First-principles data

1. rhombohedral tungsten disulfide, 2D sheet, 2 ML: optB88-vdW cleavage energy 0.43 J/m2